Computed values

compound; space group; case; method; remark; result
Zr₂Zn₃Ga₃; Pmmm, #47; neutral V_{Ga} defect (next to 2 Ga, 6 Zn and 4 Zr), 32-atom cell, from the pure elements; DFT (PBEsol); -; E_f 2.20 eV
Cr4NiGaS8; I-4m2; Bi substituting for S (next to 3 Cr and 1 Ni), 1 in 16; PBEsol+DMFT; -; "largest persistent d-electron local moment in the paramagnet 3.072 μ_B; maximum instantaneous local moment of a d shell 3.309 μ_B"
HfGeO4; I41/amd; -; OFR2; -; theoretical band gap 4.31 eV
RuWO₅ (110); Pmma, #51; 6.7 Å film; N12; -; theoretical band gap 0.00 eV
Ti₄IrAu (110); P4/mmm, #123; 8.6 Å film; HSEsol; -; vacuum work function 4.13 eV
Zr4SO3H4Br4; R3m; -; GW (G₀W₀@r²SCAN); -; theoretical band gap 4.34 eV
BaPd2Au; R-3m; (10-10) surface, 8.0 Å film; PET-OMat-S (machine-learned potential); -; specific surface energy 0.91 J m-2
Hf₅S₆Se₄; C2/m, #12; free-standing 2D crystal, 1 layer; HSE06+D3(BJ); -; ionization energy 6.52 eV
In2Sn3S7; P21/m; -; r²SCAN+rVV10; -; "theoretical widest band gap in the vicinity of the Fermi level 0.662 eV; theoretical ε(lowest unoccupied) − ε(highest occupied) 0.662 eV"
Sr₃RuFe₂O₉; P3̄m1, #164; -; r²SCAN+rVV10; -; "DOS within ~0.4 eV of E_F 0.178 states/eV per atom; DOS spin polarization near E_F 2.12 %; largest local spin magnetic moment μ_spin 3.523 μ_B"
antiperovskite La₃PbC; -; -; r2SCAN meta-GGA; -; DOS within ~0.4 eV of E_F 0.533 states/eV per atom
ScOCl; -; Te_{Cl} defect in a sheet, 1 in 8; rSCAN; -; "theoretical widest band gap in the vicinity of the Fermi level 1.815 eV; theoretical ε(lowest unoccupied) − ε(highest occupied) 0.736 eV"
Y₂FeC₂; C2/m, #12; -; r2SCAN meta-GGA; doubtful; "VRH shear modulus G 61.66 GPa; VRH Young's modulus 154.5 GPa; Hill-averaged Poisson ratio 0.253; longitudinal wave speed c_L in a polycrystal 5.881 km s⁻¹; v_t (polycrystal) 3.383 km s⁻¹; θ_D^el 445.0 K"
Ta₄W (100); I4/m, #87; 7.3 Å film; HSE06 hybrid DFT; -; vacuum work function 4.08 eV
CuRhF₆; P3̄1c, #163; neutral V_{Cu} defect, 48-atom cell; HISS; doubtful: the cells may be in different spin or electronic states, so their differences needn't come from the stated change; "theoretical widest band gap in the vicinity of the Fermi level 1.550 eV; theoretical ε(lowest unoccupied) − ε(highest occupied) 1.083 eV; largest local spin magnetic moment μ_spin 1.285 μ_B"
Cd5ZnSe6; P31m; (10-10) surface, 19.1 Å film; r2SCAN meta-GGA; -; "mean nearest-neighbor separation 2.559 Å; height difference between the highest and lowest nuclei in the film 17.69 Å; minimum interatomic distance 2.428 Å"
Y₂CoPdC; C2/m, #12; -; r2SCAN meta-GGA; -; DOS within ~0.4 eV of E_F 0.464 states/eV per atom
Y₃CuGa₂Al₃; P6̄2m, #189; -; DFT (PBEsol); -; V/N 19.3 Å^3/atom
Mg₄Zr₄ZnCd; Cmmm, #65; -; SG4; -; "DOS within ~0.4 eV of E_F 0.809 states/eV per atom; mixing energy relative to Mg₂Zr₂Zn and Mg₂Zr₂Cd in the I4/mmm structure 13.95 meV atom⁻¹"
WMoCuAl₉; P312, #149; neutral Cu_{Al} defect (site 1 of 4), 36-atom cell, from the pure elements; DFT (PBEsol); -; E_f 0.60 eV
Mg₅Sc₆Al; Cmmm, #65; neutral V_{Sc} defect (next to 2 Al, 6 Mg and 6 Sc), 36-atom cell; r2SCAN meta-GGA; -; "average outward movement of the atoms coordinating the defect site -0.041 Å; displacement d_max of the most displaced host atom 0.255 Å"
CuCd₂InSe₄ (010); Cm, #8; 10.5 Å film; HSE06 hybrid DFT; -; ionization energy 5.56 eV
Sr₃SSe₂ (010); Immm, #71; 9.2 Å film; rSCAN; -; E_vac − E_CBM 1.99 eV
CrTi2NbN4; P2/m; Mo substituting for Nb, 1 in 4; HSE06 hybrid DFT; doubtful: it includes the strain energy of another functional's geometry; substitutional energy 1.23 eV
SrNi₂Si; Pmmn, #59; neutral Si_{Ni} defect, 32-atom cell, from the pure elements; DFT (PBEsol); -; E_f 0.20 eV
LaNi₄Si; Cmmm, #65; Zr_{La} defect, 1 in 6; r2SCAN meta-GGA; -; DOS within ~0.4 eV of E_F 0.611 states/eV per atom
Hf2ZrTiS8; Pm; sheet, 1 layer; TASK; -; ionization energy 6.70 eV
LaPt4Pd; P-6m2; Li substituting for Pd, 1 in 6; r²SCAN+SOC; -; DOS within ~0.4 eV of E_F 0.623 states/eV per atom
Ca₂Ir₃RhP₄; C222, #21; S_{P} defect (site 1 of 3), 1 in 12; r2SCAN meta-GGA; -; DOS within ~0.4 eV of E_F 0.408 states/eV per atom
PdCuZn₂; Fm3̄m, #225; neutral Pd_{Zn} defect, 32-atom cell; MS1; -; DOS within ~0.4 eV of E_F 0.332 states/eV per atom
Ga₂Al₂P₃As; C2, #5; neutral V_{Ga} defect, 32-atom cell; DFT-LDA; -; "theoretical widest band gap in the vicinity of the Fermi level 1.093 eV; theoretical ε(lowest unoccupied) − ε(highest occupied) 0.000 eV"
Y₂Sc₄Sn₃O₂; I4/mmm, #139; -; HSE06 hybrid DFT; -; DOS within ~0.4 eV of E_F 0.432 states/eV per atom